First-principles data

crystal; system; theory; remark; ⟨q_Bader⟩ after modification, lifted surface Ga bonded to 3 added Cl [e]; average length of the remaining back bonds to O on the modified surface, for lifted surface Ga binding 3 added Cl [angstrom]
restructured clean β-Ga2O3(010) after a surface uptake of 10.2 HCl nm⁻²; simulation cell with a 1.37 nm² cross-section parallel to the surface; r2SCAN+rVV10; a rebuilt layer, which a real surface needn't reach; 1.73; 1.896